Calculations on Fe9S8 in Fm-3m with r²SCAN yield a net magnetization of 0.00 μ_B/atom. Calculations on cubic Ca2Sn with r2SCANh yield a net magnetization of 0.00 μ_B/atom. With r²SCAN, we obtain for PbIF in Pnma a net magnetization of 0.00 μ_B/atom. With r²SCAN, we obtain for SrCu3Mn4O12 in Im-3 a net magnetization of 0.45 μ_B/atom. Calculations on Li2CdGeSe4 in P-42m with HSEsol yield a net magnetization of 0.00 μ_B/atom. Calculations on cubic RbCuF3 with r²SCAN yield a net magnetization of 0.20 μ_B/atom. With r2SCAN+U, we obtain for Ti4F9 in Pm-3m (remark: the magnetic order is undecided) a net magnetization of 0.54 μ_B/atom. Calculations on NaB3O5 in Cc with r²SCAN yield a net magnetization of 0.00 μ_B/atom. Calculations on PrSn in Pm-3m with GGA-PBE (remark: 4f moments left out) yield a net magnetization of 0.00 μ_B/atom. With r²SCAN, we obtain for Co4S5 in I-4 a net magnetization of 0.00 μ_B/atom. With r²SCAN, we obtain for Ba2BiPaO6 in Fm-3m a net magnetization of 0.00 μ_B/atom. With r2SCAN+rVV10, we obtain for Pd2SeS2Cl in C2/m a net magnetization of 0.00 μ_B/atom. Calculations on BeWN2 in P6_3mc with r²SCAN yield a net magnetization of 0.00 μ_B/atom. Calculations on SrMgO2 in P4/nmm with HSE06 yield a net magnetization of 0.00 μ_B/atom. Calculations on CaAlNb2O6 in Imm2 with r²SCAN yield a net magnetization of 0.00 μ_B/atom. With HSEsol, we obtain for TlGaSe2 in I4/mcm a net magnetization of 0.00 μ_B/atom.